HSE run on HfO2 (Pca21), Sr on Hf's site next to a vacancy of O, charge +1, spin 1/2, on the O site with 3 Hf at a mean 2.10 Å, about C1 symmetry, nucleus: Hf with 7 O at 2.09 to 2.24 Å, 3.79 Å from the atom with the most spin (remark: this charge is never the stable one; the electron may be partly the host's own; the isotropic part lacks core polarization) finished: principal ¹⁷⁷Hf hyperfine value (smallest in size) = -8.10 MHz, principal ¹⁷⁷Hf hyperfine value (middle in size) = -11.1 MHz, principal ¹⁷⁷Hf hyperfine value (largest in size) = -11.7 MHz